rev-vdW-DF2 run on VBr3 (R-3) (remark: open d shells are described poorly without a U) finished: d_min(Br-V) = 2.530 angstrom